HfPtNiIn [F-43m] by r2SCAN → E_form -0.7 eV per atom
Cs3NaSe [Pm-3m] by HSE06 → E_form -0.6 eV per atom
CsRbLiBi [P21/m] by PBEsol → E_form -0.4 eV per atom
ordered Ta0.5Nb0.5CoSi [P-4m2] by r2SCAN → E_form -0.6 eV per atom
Cd2SnPbPAs3 [P1] by PBEsol → E_form 0.0 eV per atom
CuPt2NiAl4 [Cmmm] by PBEsol → E_form -0.7 eV per atom
Ag2Bi2O2SSe [P4mm] by BEEF-vdW → E_form -0.7 eV per atom
NiNbP2 [P63/mmc] by SevenNet-l3i5 (machine-learned potential) → E_form -0.7 eV per atom
Hf3ZrSn2C2 [P3m1] by BLYP → E_form -0.7 eV per atom
Rb2NaAsBr2Cl4 [I4/mmm] by MS-B86bl → E_form -1.3 eV per atom
ordered ZnSn0.5Si0.5As1.5P0.5 [P1] by PBEsol → E_form -0.2 eV per atom
Ba2Bi3 [Immm] by PBEsol → E_form -0.8 eV per atom